First-principles data

C4SiTa4Ti3 in P3m1, neutral titanium vacancy (site 2 of 3), 48-atom cell, from the pure elements | optPBE-vdW (remark: doubtful: it includes the strain energy of another functional's geometry) | E_f 4.24 eV